Relaxed structures from a DFT study of these cases:
- MoCl5 adsorbed on a full inhibitor layer of ethanethiol (bound by EtSH → C2H5S* + ½ H2; 5.0 per nm²) on bare TiN(100)
- the reaction [C2H5S]* + MoCl5 → Cl* + [C2H5S]MoCl4* at a full inhibitor layer of ethanethiol (bound by EtSH → C2H5S* + ½ H2; 5.0 per nm²) on bare TiN(100)
- MoCl5 adsorbed on a full inhibitor layer of ethanethiol (bound by EtSH → C2H5S* + ½ H2; 5.0 per nm²), less one molecule per cell, on bare TiN(100)
- the reaction MoCl5 → MoCl4* + Cl* at a full inhibitor layer of ethanethiol (bound by EtSH → C2H5S* + ½ H2; 5.0 per nm²), less one molecule per cell, on bare TiN(100)

They can include metastable forms and reference structures, such as a clean host or a free molecule. Learned potentials proposed many of the starting structures, and made any amorphous part.

A slab (C16Cl5H40MoN80S8Ti80, net moment 2.6 μB), relaxed in r2SCAN+rVV10 with the first 80 atoms held:
230
Lattice="13.3585 0 0 0 13.3585 0 0 0 25" pbc="T T F"
N 0 0 6
N 6.679 0 6
Ti 4.676 0.668 6
Ti 11.355 0.668 6
N 2.672 1.336 6
N 9.351 1.336 6
Ti 0.668 2.004 6
Ti 7.347 2.004 6
N 5.343 2.672 6
N 12.023 2.672 6
Ti 3.34 3.34 6
Ti 10.019 3.34 6
N 1.336 4.008 6
N 8.015 4.008 6
Ti 6.011 4.676 6
Ti 12.691 4.676 6
N 4.008 5.343 6
N 10.687 5.343 6
Ti 2.004 6.011 6
Ti 8.683 6.011 6
N 0 6.679 6
N 6.679 6.679 6
Ti 4.676 7.347 6
Ti 11.355 7.347 6
N 2.672 8.015 6
N 9.351 8.015 6
Ti 0.668 8.683 6
Ti 7.347 8.683 6
N 5.343 9.351 6
N 12.023 9.351 6
Ti 3.34 10.019 6
Ti 10.019 10.019 6
N 1.336 10.687 6
N 8.015 10.687 6
Ti 6.011 11.355 6
Ti 12.691 11.355 6
N 4.008 12.023 6
N 10.687 12.023 6
Ti 2.004 12.691 6
Ti 8.683 12.691 6
Ti 0 0 8.112
Ti 6.679 0 8.112
N 4.676 0.668 8.112
N 11.355 0.668 8.112
Ti 2.672 1.336 8.112
Ti 9.351 1.336 8.112
N 0.668 2.004 8.112
N 7.347 2.004 8.112
Ti 5.343 2.672 8.112
Ti 12.023 2.672 8.112
N 3.34 3.34 8.112
N 10.019 3.34 8.112
Ti 1.336 4.008 8.112
Ti 8.015 4.008 8.112
N 6.011 4.676 8.112
N 12.691 4.676 8.112
Ti 4.008 5.343 8.112
Ti 10.687 5.343 8.112
N 2.004 6.011 8.112
N 8.683 6.011 8.112
Ti 0 6.679 8.112
Ti 6.679 6.679 8.112
N 4.676 7.347 8.112
N 11.355 7.347 8.112
Ti 2.672 8.015 8.112
Ti 9.351 8.015 8.112
N 0.668 8.683 8.112
N 7.347 8.683 8.112
Ti 5.343 9.351 8.112
Ti 12.023 9.351 8.112
N 3.34 10.019 8.112
N 10.019 10.019 8.112
Ti 1.336 10.687 8.112
Ti 8.015 10.687 8.112
N 6.011 11.355 8.112
N 12.691 11.355 8.112
Ti 4.008 12.023 8.112
Ti 10.687 12.023 8.112
N 2.004 12.691 8.112
N 8.683 12.691 8.112
N 0.012 0.005 10.248
Ti 4.681 0.678 10.232
Ti 11.367 0.658 10.223
N 2.677 1.339 10.241
Ti 0.674 2.011 10.218
Ti 7.345 2.001 10.233
Ti 3.334 3.345 10.232
Ti 6.016 4.67 10.224
Ti 12.703 4.683 10.224
N 4.006 5.344 10.247
Ti 2.001 6.028 10.236
Ti 8.668 5.998 10.242
N 6.677 6.672 10.241
N 13.355 6.687 10.248
Ti 4.676 7.343 10.224
Ti 11.345 7.328 10.244
N 9.35 8.012 10.246
Ti 0.662 8.69 10.24
Ti 7.342 8.665 10.214
N 5.341 9.347 10.248
Ti 3.337 10.004 10.226
Ti 10.031 10.03 10.226
N 1.336 10.69 10.247
Ti 5.98 11.356 10.236
Ti 12.687 11.373 10.226
Ti 2.026 12.689 10.22
Ti 8.695 12.678 10.222
N 6.681 13.352 10.244
N 9.357 1.331 10.274
N 5.344 2.671 10.261
N 12.024 2.676 10.253
Ti 10.021 3.349 10.254
N 1.341 4.015 10.251
N 8.017 3.998 10.264
N 10.683 5.341 10.259
N 2.667 8.015 10.25
N 12.022 9.353 10.269
N 8.007 10.68 10.25
N 4.008 12.023 10.252
N 10.69 12.024 10.294
Ti 2.695 1.354 12.24
Ti 3.995 5.338 12.244
Ti 0 6.71 12.249
Ti 9.335 7.996 12.241
Ti 1.334 10.686 12.248
Ti 6.659 13.349 12.24
N 4.69 0.692 12.345
N 11.407 0.689 12.264
N 0.688 1.999 12.255
N 7.375 1.956 12.306
Ti 12.031 2.676 12.263
Ti 8.012 3.985 12.289
N 6.007 4.684 12.273
N 12.707 4.692 12.284
N 2.005 6.028 12.345
N 8.654 6.017 12.348
N 4.674 7.335 12.287
N 0.647 8.7 12.345
N 7.346 8.673 12.251
Ti 5.344 9.343 12.254
N 3.338 10.004 12.294
N 9.997 10.013 12.285
N 12.731 11.395 12.273
N 8.65 12.645 12.271
N 2.015 12.702 12.282
Ti 9.35 1.268 12.39
N 3.333 3.346 12.353
N 10.011 3.311 12.37
N 11.345 7.351 12.374
Ti 11.966 9.379 12.414
Ti 8.028 10.681 12.354
N 5.981 11.352 12.357
Ti 10.718 12.048 12.41
Ti 0.02 0.016 12.471
Ti 5.364 2.694 12.494
Ti 1.306 4.01 12.501
Ti 10.693 5.332 12.511
Ti 6.661 6.686 12.531
Ti 2.679 8.025 12.537
Ti 3.984 12.018 12.533
Cl 0.068 0.119 14.724
S 9.701 0.183 14.696
Cl 7.97 10.318 14.731
H 2.199 1.801 14.803
S 5.87 3.195 14.753
S 0.863 3.805 14.794
S 10.739 4.977 14.804
S 6.274 6.972 14.791
S 2.868 8.254 14.838
H 0.597 10.112 14.803
S 11.554 10.117 14.755
S 3.481 12.062 14.811
H 11.021 2.179 14.954
H 3.701 5.999 15.031
H 12.654 6.381 15.178
H 5.077 10.299 15.214
H 5.024 0.996 15.301
H 3.136 3.209 15.347
H 6.799 1.06 15.383
C 2.173 2.7 15.438
H 8.271 5.765 15.377
H 1.986 6.098 15.451
C 5.876 1.591 15.646
C 2.954 6.583 15.581
H 11.147 7.233 15.567
H 8.459 7.512 15.624
C 13.19 10.257 15.576
C 10.551 1.491 15.662
C 11.677 6.283 15.672
C 4.846 11.24 15.719
H 5.73 11.878 15.664
C 7.788 6.66 15.769
H 13.258 11.273 15.949
H 8.763 2.688 15.962
H 11.331 1.006 16.243
Mo 9.749 11.324 16.159
H 0.064 8.231 16.3
C 9.553 2.21 16.549
C 0.014 9.248 16.689
H 0.903 1.816 16.948
C 1.883 2.286 16.868
C 3.348 6.663 17.042
C 5.805 1.823 17.145
H 10.074 2.994 17.105
C 11.853 5.9 17.129
H 2.632 1.564 17.202
H 12.409 4.965 17.218
C 7.438 6.502 17.235
H 4.319 7.146 17.157
H 0.958 9.461 17.195
H 3.602 10.299 17.212
C 4.455 10.979 17.159
H 9.099 1.514 17.255
H 4.907 2.384 17.408
H 6.757 5.662 17.384
H 12.561 9.321 17.413
Cl 9.644 9.362 17.44
Cl 8.023 12.308 17.407
H 6.672 2.384 17.495
H 1.912 3.149 17.535
H 3.416 5.654 17.458
Cl 11.427 12.234 17.511
H 10.881 5.774 17.61
H 2.609 7.224 17.618
H 6.978 7.409 17.629
H 5.788 0.864 17.667
H 12.39 6.684 17.666
H 5.3 10.528 17.684
H 4.192 11.906 17.671
H 8.35 6.318 17.809
